Task: estimate the rVV10 result for P_Se in PtTaSe₂Te₂ (P-3m1) (1 in 8).
Answer: substitution energy E_sub 0.35 eV